DFT results

When Ag4SiGeS6 in Cm, #8 (under an applied pressure of 8 GPa) is calculated with PBEsol, the hole mass (harmonic mean over directions) is 0.746 m_e.
When wurtzite beryllium selenide is calculated with HSE06, the volume is 17 Å³ per atom.